Calculated properties

Task: estimate the r2SCAN result for a neutral missing barium atom in Ba₂Mg₃Zn (space group R3̄m) (24-atom cell).
Answer: avg. 1NN radial relaxation around the defect (+ outward, − inward) 0.009 Å and largest displacement magnitude among host-lattice atoms 0.663 Å

Q: What does r2SCAN give for neutral antisite arsenic on the sulfur sublattice in Cu₃AsS₄ (space group P4̄3m) (32-atom cell)?
A: The avg. 1NN radial relaxation around the defect (+ outward, − inward) is 0.065 Å and the largest displacement magnitude among host-lattice atoms is 0.114 Å.

Q: What does r2SCAN give for neutral antisite palladium on the gold sublattice in Pd₆AuZn (space group P4/mmm) (32-atom cell)?
A: The avg. 1NN radial relaxation around the defect (+ outward, − inward) is -0.017 Å and the largest displacement magnitude among host-lattice atoms is 0.023 Å.

Q: What does r2SCAN give for a neutral missing cobalt atom (site 3 of 3) in Hf₃FeCo₂ (space group P3̄m1) (36-atom cell)?
A: The avg. 1NN radial relaxation around the defect (+ outward, − inward) is -0.043 Å and the largest displacement magnitude among host-lattice atoms is 0.058 Å.